Computed values

ordered AgTe0.25S1.75 (space group P1, No. 1) by PET-OMat-S (machine-learned potential) (remark: doubtful: the cell and its end members may not have kept one structure) => mixing energy relative to AgS2 and AgTe2 in the Cc structure -27.22 meV atom⁻¹